DFT results

According to MACE-MPA-0 (machine-learned potential), HfSn<sub>2</sub>C<sub>3</sub> (space group P3m1, #156) has an elastic constant C44 of 29.56 GPa, a Poisson's ratio (Hill average) of 0.344, a longitudinal speed of sound in a polycrystal of 4.879 km/s, a transverse speed of sound in a polycrystal of 2.382 km/s and an elastic Debye temperature of 315.1 K.
According to PET-OMAD-S (machine-learned potential), ordered Sn<sub>0.7</sub>Si<sub>0.3</sub> (space group R3m, #160) has an elastic constant C44 of 16.30 GPa, a Poisson's ratio (Hill average) of 0.320, a Vickers hardness (empirical estimate) of 3.009 GPa, a longitudinal speed of sound in a polycrystal of 3.850 km/s, a transverse speed of sound in a polycrystal of 1.979 km/s and an elastic Debye temperature of 212.7 K.